Simulation summary

With r2SCAN ΔSCF on r2SCAN+rVV10 geometries, we obtain for a surface Ge atom (bonded to H and 3 Ge; 0.7 Å below the adsorbate-free surface's top heavy atom) beside reacted B2H6 (rearranged) on adsorbate-free Ge(100) with buckled Ge-Ge dimers in a p(2×2) arrangement (coverage 0.78 per nm²) (remark: its lab check passed, but had no case like this; a 3p hole stands in for the 3d one; other products may be lower) a Ge 3d5/2 binding energy (referenced to the vacuum level of the adsorbate-free surface, calibrated to one measured line) of 34.12 eV, a Ge 3d5/2 binding energy shift relative to the substrate peak of 0.32 eV, an initial-state contribution to the Ge 3d5/2 core-level shift relative to the substrate peak of 0.22 eV and a final-state contribution to the Ge 3d5/2 core-level shift relative to the substrate peak of 0.10 eV.